compound	case	functional	remark	log10(R_Ru(0001)/R_SiO₂) for uptake at 150 °C
bare Ru(0001) versus amorphous SiO2 with 4.1 OH per nm²	initial uptake of tricarbonyl(trimethylenemethane)ruthenium after the inhibitor aniline (100 Pa; a full layer wherever it stays), precursor at 10 Pa	transition-state theory on r²SCAN+rVV10 (no better than guessing on published processes)	this method missed its lab check on sticking probabilities; first steps on ideal surfaces, not a film's selectivity; one patch of a glass that a learned potential made; the reference surface relaxed to a lower form; the slab has a lower form; this approach missed its lab check on selectivity; uptake on Ru(0001) may be too high	7.6